Calculated properties

Formula, Symmetry, Case, Functional, Remark, Result
InKS, P21/m, +1% (001) biaxial strain, r2SCAN+SOC, -, E(ε) − E(0) 0.449 meV atom⁻¹; direction-averaged in-plane stress σip (positive for tension) 0.234 GPa
Si3GeSn2, I-4m2, +1% biaxial strain in the (001) plane, PET-OMat-S (machine-learned potential), -, E(ε) − E(0) 1.606 meV atom⁻¹; direction-averaged in-plane stress σip (positive for tension) 0.987 GPa
ordered MgSe0.4Te0.6, I-4m2, "+1.6% uniaxial deformation along [001], cell otherwise fixed", r2SCAN, -, E(ε) − E(0) 1.218 meV atom⁻¹; stress along the uniaxial loading direction (positive for tension) 0.794 GPa
ceria (cerium dioxide), Fm-3m, -0.75% strain applied along the [001] axis, revTPSS, -, E(ε) − E(0) 0.797 meV atom⁻¹; stress along the uniaxial loading direction (positive for tension) -2.280 GPa
kesterite CZTS, -, "-4.5% uniaxial deformation along [001], cell otherwise fixed", PBEsol, -, E(ε) − E(0) 13.54 meV atom⁻¹; stress along the uniaxial loading direction (positive for tension) -5.072 GPa
AlGa2NP2, I-4m2, -1.5% strain applied along the [001] axis, r2SCAN, -, E(ε) − E(0) 1.358 meV atom⁻¹; stress along the uniaxial loading direction (positive for tension) -1.641 GPa
CuAgF6, R-3, +2.4% (11-20) biaxial strain, r2SCAN, doubtful: two programs disagree under PBEsol, E(ε) − E(0) 4.370 meV atom⁻¹
Ag2Ga2S3Te, C2, "+1.5% biaxial strain in the (010) plane, other dimensions held", AM05, -, E(ε) − E(0) 3.745 meV atom⁻¹; direction-averaged in-plane stress σip (positive for tension) 1.812 GPa
ScGaN2, R-3m, +2% uniaxial strain along [0001], r2SCAN, -, E(ε) − E(0) 5.244 meV atom⁻¹; stress along the uniaxial loading direction (positive for tension) 8.230 GPa
ilmenite magnesium titanate, -, "-4.5% uniaxial deformation along [0001], cell otherwise fixed", vdW-DF-cx, -, E(ε) − E(0) 17.94 meV atom⁻¹; stress along the uniaxial loading direction (positive for tension) -12.37 GPa
Ag2PdNiO4, P2/m, "+2% (001) biaxial strain, out-of-plane dimension fixed", r2SCAN, -, E(ε) − E(0) 9.546 meV atom⁻¹; direction-averaged in-plane stress σip (positive for tension) 5.875 GPa
3R-silver aluminate, -, +1% (0001) biaxial strain, LAK, -, E(ε) − E(0) 2.363 meV atom⁻¹; direction-averaged in-plane stress σip (positive for tension) 3.610 GPa
GaMg2AgO4, I-42m, +1.12% [001]/[100] shear strain, r2SCAN, -, E(ε) − E(0) 0.267 meV atom⁻¹; tangential stress 0.605 GPa
zinc telluride (ZnTe), F-43m, +2.4% strain applied along the [001] axis, bond-order (force field), -, E(ε) − E(0) 2.054 meV atom⁻¹; stress along the uniaxial loading direction (positive for tension) 1.019 GPa
thortveitite-type indium disilicate, -, -0.8% strain applied along the [010] axis, PBEsol, -, E(ε) − E(0) 0.308 meV atom⁻¹; stress along the uniaxial loading direction (positive for tension) -1.021 GPa
GaBP2, P-4m2, +2.4% (110) biaxial strain, PBEsol, -, E(ε) − E(0) 11.70 meV atom⁻¹; direction-averaged in-plane stress σip (positive for tension) 4.938 GPa
C54 TiGe2, Fddd, +1% biaxial strain in the (100) plane, PET-OMat-S (machine-learned potential), -, E(ε) − E(0) 2.641 meV atom⁻¹; direction-averaged in-plane stress σip (positive for tension) 2.594 GPa
orthorhombic perovskite lanthanum gallate, -, +1.5% (001) biaxial strain, CHGNet 0.3.0+D3(BJ) (machine-learned potential), -, E(ε) − E(0) 3.685 meV atom⁻¹; direction-averaged in-plane stress σip (positive for tension) 3.178 GPa
GeSi3, I-42d, +1.5% uniaxial strain along [100], LDA, -, E(ε) − E(0) 1.678 meV atom⁻¹; stress along the uniaxial loading direction (positive for tension) 1.808 GPa
VNbMgO2F8, Cm, +1.2% strain applied along the [100] axis, BEEF-vdW, -, E(ε) − E(0) 0.177 meV atom⁻¹; stress along the uniaxial loading direction (positive for tension) 0.547 GPa
cubic aluminum arsenide, -, +0.75% (001) biaxial strain, SG4, -, E(ε) − E(0) 0.799 meV atom⁻¹; direction-averaged in-plane stress σip (positive for tension) 0.770 GPa
trigonal Se, P3121, +3% uniaxial strain along [0001], r2SCAN+rVV10, -, E(ε) − E(0) 4.546 meV atom⁻¹; stress along the uniaxial loading direction (positive for tension) 1.868 GPa
CdPb2S2Se, Cm, +1% (001) biaxial strain, r2SCAN, -, E(ε) − E(0) 1.059 meV atom⁻¹; direction-averaged in-plane stress σip (positive for tension) 0.624 GPa
PdLaGe2Si, I4mm, "+2% (100) biaxial strain, out-of-plane dimension fixed", r2SCAN, doubtful, E(ε) − E(0) 9.805 meV atom⁻¹
zirconium disulfide (ZrS2), R-3m, +2% (0001) biaxial strain, r2SCAN+D3(BJ), -, E(ε) − E(0) 8.931 meV atom⁻¹; direction-averaged in-plane stress σip (positive for tension) 3.088 GPa
H4PbNCl3, R3, +1.12% [1-100]/[0001] shear strain, PBEsol, -, E(ε) − E(0) 0.074 meV atom⁻¹; tangential stress 0.112 GPa
Ru2SrS4O2, C2, -1% (001) biaxial strain, MACE-MPA-0 (machine-learned potential), doubtful: it relaxed to a cell whose proportions differ from the given one's by over 8%, E(ε) − E(0) 0.292 meV atom⁻¹; direction-averaged in-plane stress σip (positive for tension) -0.213 GPa
α-zinc diphosphide, -, +1.5% [001]/[100] shear strain, r2SCAN, -, E(ε) − E(0) 0.679 meV atom⁻¹; tangential stress 0.737 GPa
Al2InScN4, C2/m, +1.6% (100) biaxial strain, PBEsol, -, E(ε) − E(0) 7.994 meV atom⁻¹; direction-averaged in-plane stress σip (positive for tension) 7.938 GPa
rhombohedral graphite (carbon), -, -3.6% (0001) biaxial strain, vdW-DF3-opt2, -, E(ε) − E(0) 98.20 meV atom⁻¹; direction-averaged in-plane stress σip (positive for tension) -54.44 GPa
TlRbCs2Cl4, I4/mmm, -1% strain applied along the [001] axis, PBEsol, -, E(ε) − E(0) 0.533 meV atom⁻¹; stress along the uniaxial loading direction (positive for tension) -0.396 GPa
PbIn2CaBr6, R3, "+3% uniaxial deformation along [0001], cell otherwise fixed", PBEsol, -, E(ε) − E(0) 1.925 meV atom⁻¹; stress along the uniaxial loading direction (positive for tension) 0.575 GPa